DFT results

Compound, Space group, Method, Mean interband ε2 from 800 to 2500 nm
AuGaGe, "P6₃mc, no. 186", DFT-r2SCAN, 27
BaInSn, P3m1, DFT-r2SCAN, 9.2
LaPd₂Al₅, "Immm, no. 71", DFT-r2SCAN, 27
Ti₂RhSi₂, "C2/m, no. 12", DFT-r2SCAN, 34
ordered LaNi₂As₁.₅P₀.₅, "P-4m2, no. 115", DFT-r2SCAN, 31
CaPd₂Sb, "Pnma, no. 62", DFT-r2SCAN, 18
ZrNiPdAl5, I4mm, DFT-r2SCAN, 29
SrY₃In₄, "P4/mmm, no. 123", DFT-r2SCAN, 25
YFe₂Si₂, "I4/mmm, no. 139", DFT-r2SCAN, 27
AgAu₄Al, "Cmmm, no. 65", DFT-r2SCAN, 36
Ti₂MoSn, "Cmcm, no. 63", DFT-r2SCAN, 34
Ca₂MgAu₂Al₃, "Cm, no. 8", DFT-r2SCAN, 30
Tb₃Ni₁₃B₂, "P6/mmm, no. 191", DFT-r2SCAN, 54
HfNbGa₆, "P4/mmm, no. 123", DFT-r2SCAN, 22
Y3Ga3Ge2, Cmcm, DFT-r2SCAN, 31
HfPt₆Zn₅, "Cmmm, no. 65", DFT-r2SCAN, 29
Ag₃Au₂Zn₂, "Immm, no. 71", DFT-r2SCAN, 36
Y₂Rh₂Pd, "P4/mbm, no. 127", DFT-r2SCAN, 32
Zr₅RuSb₂, "I4/mcm, no. 140", DFT-r2SCAN, 37
La₃Ni₈Ga, "R3m, no. 160", DFT-r2SCAN, 40
SrBi, "C2/m, no. 12", r2SCAN+rVV10, 5.4
MgCo₂Ga₂, "P4/mbm, no. 127", DFT-r2SCAN, 29
Th₂CuSi₃, "P-6m2, no. 187", DFT-r2SCAN, 35
ScHfIr₄Si₂, "Amm2, no. 38", DFT-r2SCAN, 36
Rh₆SiB₂, "Immm, no. 71", DFT-r2SCAN, 53
Zr₂MoGa₂, "P4/mbm, no. 127", DFT-r2SCAN, 27
NbNiB, "Cmcm, no. 63", DFT-r2SCAN, 38
LaNiSi, P21/c, DFT-r2SCAN, 32
Zr₄CuC₂, "Cmcm, no. 63", DFT-r2SCAN, 32
Sc2NiIr3, R-3m, DFT-r2SCAN, 56
Zr₅Pb₃As, "P6₃/mcm, no. 193", DFT-r2SCAN, 27
Hf₄GeSe₅, "C2/m, no. 12", DFT-r2SCAN, 4.8